{"formula": "bare copper(111)", "case": "TiBr4 adsorbed, lateral cell area: 0.88 nm²", "xc": "optB88-vdW//r2SCAN+rVV10", "remark": "not checked against measurements", "energy change on adsorption of the intact molecule (negative if bound) [eV]": -1.33}
{"formula": "bare molybdenum(110)", "case": "MoCl5 adsorbed on a full inhibitor layer of butanethiol (bound by BuSH → C4H9S* + ½ H2; 5.9 per nm²), lateral cell area: 1.54 nm²", "xc": "r2SCAN+rVV10", "remark": "not checked against measurements; it binds more strongly between the inhibitors; the adsorbed precursor is ionized, so this holds only at about one per cell", "energy change on adsorption of the intact molecule (negative if bound) [eV]": -1.75}
{"formula": "amorphous Si₃N₄ film surface with NH₂ and NH site densities of 4.3 and 4.3 nm⁻², respectively", "case": "dicarbonyl(methylcyclopentadienyl)(nitrosyl)molybdenum adsorbed on a full inhibitor layer of acetic acid (bound by AcOH + NH2* → C2H3O2* + NH3; 4.3 per nm²), less one molecule per cell,, lateral cell area: 1.16 nm²", "xc": "r2SCAN+rVV10", "remark": "not checked against measurements; one patch of a glass that a learned potential made; the slab has a lower form", "energy change on adsorption of the intact molecule (negative if bound) [eV]": -0.86}
{"formula": "amorphous SiO2 with 4.1 OH per nm²", "case": "Mo(CO)6 adsorbed on a full inhibitor layer of trimethoxy(propyl)silane (bound by Si(nPr)(OMe)3 + H* → SiC5H13O2* + CH4O; 2.8 per nm²), less one molecule per cell,, 1.45 nm² cell", "xc": "rev-vdW-DF2//r2SCAN+rVV10", "remark": "not checked against measurements; one patch of a glass that a learned potential made; the slab has a lower form", "energy change on adsorption of the intact molecule (negative if bound) [eV]": -0.56}
{"formula": "amorphous TiO₂ surface bearing 4.1 OH groups per nm²", "case": "H2O adsorbed on a full inhibitor layer of ethanol (bound by EtOH + OH* → C2H5O* + H2O; 4.1 per nm²), lateral cell area: 1.46 nm²", "xc": "optB88-vdW//r2SCAN+rVV10", "remark": "r2SCAN+rVV10 missed its lab check on layers' densities and losses; one patch of a glass that a learned potential made", "energy change on adsorption of the intact molecule (negative if bound) [eV]": -0.78}
{"formula": "bare Co(0001)", "case": "3-hexyne adsorbed, 0.84 nm² cell", "xc": "rev-vdW-DF2//r2SCAN+rVV10", "remark": "this method missed its lab check on desorption", "energy change on adsorption of the intact molecule (negative if bound) [eV]": -2.91}
{"formula": "amorphous HfO₂ surface bearing 6.7 OH groups per nm²", "case": "tricarbonyl(trimethylenemethane)ruthenium adsorbed on a full inhibitor layer of bis(dimethylamino)dimethylsilane (bound by SiMe2(NMe2)2 + H* → SiC4H12N* + C2H7N; 1.7 per nm²), lateral cell area: 1.19 nm²", "xc": "rev-vdW-DF2//r2SCAN+rVV10", "remark": "not checked against measurements; one patch of a glass that a learned potential made", "energy change on adsorption of the intact molecule (negative if bound) [eV]": -0.39}
{"formula": "bare Ru(0001)", "case": "HfI4 adsorbed on a full inhibitor layer of aniline (bound by aniline → C6H6N* + ½ H2; 1.9 per nm²), less one molecule per cell,, 1.57 nm² cell", "xc": "rev-vdW-DF2//r2SCAN+rVV10", "remark": "not checked against measurements", "energy change on adsorption of the intact molecule (negative if bound) [eV]": -4.62}
{"formula": "amorphous Al₂O₃ surface bearing 7.2 OH groups per nm²", "case": "Mo(CO)6 adsorbed on a full inhibitor layer of iodoethane (bound by EtI + H* → C2H5* + HI; 4.5 per nm²), lateral cell area: 1.11 nm²", "xc": "optB88-vdW//r2SCAN+rVV10", "remark": "not checked against measurements; one patch of a glass that a learned potential made; the slab has a lower form", "energy change on adsorption of the intact molecule (negative if bound) [eV]": -0.80}
{"formula": "bare tungsten(110)", "case": "H2O adsorbed on a full inhibitor layer of bis(dimethylamino)dimethylsilane (bound by SiMe2(NMe2)2 → SiC4H12N* + C2H6N*; 1.3 per nm²), lateral cell area: 1.48 nm²", "xc": "optB88-vdW//r2SCAN+rVV10", "remark": "r2SCAN+rVV10 missed its lab check on layers' densities and losses", "energy change on adsorption of the intact molecule (negative if bound) [eV]": -0.20}
{"formula": "hydroxylated m-ZrO₂(1̄11) slab carrying 4.5 bridging OH per nm²", "case": "HfCl4 adsorbed on a full inhibitor layer of (dimethylamino)trimethylsilane (bound by SiMe3(NMe2) + H* → SiC3H9* + C2H7N; 3.0 per nm²), lateral cell area: 1.33 nm²", "xc": "HSE06-D3(BJ)//r2SCAN+rVV10", "remark": "not checked against measurements", "energy change on adsorption of the intact molecule (negative if bound) [eV]": -0.47}
{"formula": "TiN(111), with a full layer of O in the places of the next N, and H on one O in three", "case": "MoO2Cl2 adsorbed on a full inhibitor layer of trimethoxy(propyl)silane (bound by Si(nPr)(OMe)3 + H* → SiC5H13O2* + CH4O; 1.8 per nm²), 1.62 nm² cell", "xc": "optB88-vdW//r2SCAN+rVV10", "remark": "not checked against measurements; the adsorbed precursor is ionized, so this holds only at about one per cell", "energy change on adsorption of the intact molecule (negative if bound) [eV]": -0.94}